formula	symmetry	method	computed energy band gap [eV]
CrF3	P4/mbm	HSE06	5.07
BaIr2BAs	I4mm	HSE06	0.00
Ni15O16	R-3m	r2SCAN+U	0.00
Ti2O2(PO4)	C2/m	r2SCAN+U	1.05
Tl3ZnCl5	I4/mcm	HSE06	4.06
K3Cr3TiO8	R-3m	HSE06	3.90
Sr15Pd5O24	R32	r²SCAN	1.49
AgHgGaBr4	I-4	HSE06	2.36
TaNbTe4	P-6m2	HSE06	0.00
C3H3Br2Cu2N3	P6_3mc	HSE06	1.98
Fr2LaAgBr6	Fm-3m	HSE06	4.54
3C-BaRuO3	-	HSE06	0.00
CsK4Ag3F12	Im-3	HSE06	0.00
AgTaNbS4	P3m1	r2SCAN+rVV10	0.00
Ba2Ir3SbO12	C2	HSE06	1.30
Ba3Th2NpN6	C2/m	HSE06	0.00
ScZnGa4	Immm	r²SCAN	0.00
SrBiCuS3	Pnma	HSE06	1.95
Sr2SnO(PO4)2	C2/c	r²SCAN	4.42
CoHPO4·H2O	R-3	r2SCAN+U	3.73
BiRuO4	Pc	HSE06	1.29
PbOsBr6	C2/c	HSE06	1.52
Co2PaReO8	Cmmm	HSE06	2.28
KNiInF6	P-31c	HSE06	5.69